{"compound": "film of AlB2-type YSi2(11-20) on trigonal La2O3(01-11)", "method": "r2SCAN+rVV10 with HSE06 band edges", "remark": "this method failed a lab check: a barrier's change between two metals on one substrate", "electron injection barrier [eV]": 2.01, "hole injection barrier [eV]": 3.26}
{"compound": "IrSn/GaN(000-1) Schottky contact", "method": "DFT-r2SCAN", "interface energy per unit area [J/m^2]": 1.44}
{"compound": "amorphous La0.7Mg0.3O1.35 on GaN", "method": "dielectric-dependent PBE0", "remark": "a learned potential made the glass", "calculated Eg of the dielectric [eV]": 5.188}
{"compound": "film of cubic Si(110) on tetragonal AlGaAs2(100) [zincblende (110)], fit 2", "method": "r2SCAN+rVV10 with HSE06 band edges", "remark": "not checked against measurements", "VBO (Si − AlGaAs2) [eV]": 0.07, "CBO (Si − AlGaAs2) [eV]": -0.56}
{"compound": "substitutional Zn on the Al or Ga site at the Al0.5Ga0.5As/GaAs(001) heterointerface", "system": "2D concentration of 1.56×10¹⁴ atoms per cm²", "method": "DFT-r2SCAN", "segregation energy from bulk GaAs [eV]": 0.03, "segregation energy from bulk Al0.5Ga0.5As [eV]": -0.12, "partitioning energy (bulk Al0.5Ga0.5As minus bulk GaAs) [eV]": 0.15}
{"compound": "Im-3m Mo(110) on C2/c Ta2O5(110)", "method": "r2SCAN+rVV10 with HSE06 band edges", "remark": "this method failed a lab check: a barrier's change between two metals on one substrate", "electron injection barrier [eV]": 0.71, "hole injection barrier [eV]": 3.97}
{"compound": "ErSb/O-terminated diamond(111) Schottky contact", "method": "DFT-r2SCAN", "interface energy per unit area [J/m^2]": -4.87}
{"compound": "film of orthorhombic LaRh(010) on orthorhombic Ta3N5(001)", "method": "r2SCAN+rVV10 with HSE06 band edges", "remark": "this method failed a lab check: a barrier's change between two metals on one substrate", "electron injection barrier [eV]": 0.20, "hole injection barrier [eV]": 2.03}
{"compound": "VN(100)/1L MoTe2", "method": "r2SCAN+rVV10 with HSE06 band edges", "remark": "this method failed a lab check: a barrier's change between two contacts, against spectra", "electron injection barrier [eV]": 0.339, "hole injection barrier [eV]": 1.036}
{"compound": "C2/m Sb2AsS2(20-1) on F-43m SiGe(110)", "method": "r2SCAN+rVV10", "work of interfacial separation [J/m^2]": 0.90, "shortest nearest-neighbour distance across the interface [Å]": 2.11, "interfacial dipole energy [eV]": -0.27}
{"compound": "Ti2AlC/BeTe(110) Schottky contact", "method": "r2SCAN with HSE06 band edges", "remark": "this method failed a lab check: a barrier's change between two contacts on one III–V crystal; this method failed a lab check: a barrier's change between two nitrides or other such compounds on Si or Ge", "electron injection barrier [eV]": 1.54, "hole injection barrier [eV]": 0.87}
{"compound": "Al substituting for Si at the Ti(0001)/4H-SiC(0001) interface", "system": "2D concentration of 3.05×10¹⁴ atoms per cm²", "method": "DFT-r2SCAN", "remark": "the cell has a built-in field; a lone dopant may differ; an idealized interface; this method failed its lab check on Si and Ge", "n-type Schottky barrier ΦBn [eV]": 2.19, "barrier height for hole injection from the contact [eV]": 0.41}